Calculated properties

Within GGA-PBEsol, a sheet of TiGaCl6 is found to have an electron affinity of 5.2 eV.

Within GGA-PBEsol, the (11-20) surface of InGaP2 (space group P3m1) (4.0 Å film) is found to have an electron affinity of 3.8 eV.